Calculated properties

Formula  Symmetry  Functional  Remark  Enthalpy of formation [eV atom⁻¹]
Ti3Ir2Zn3  P-62m  r2SCAN+SOC  doubtful: it includes the strain energy of another functional's geometry  -0.56
MgIn2Ga  I-4m2  r²SCAN  -  -0.02
AgIn8  I4/mmm  BLYP  doubtful: it includes the strain energy of another functional's geometry  0.10
Ni2ZnAl2  P4/mbm  r²SCAN  -  -0.45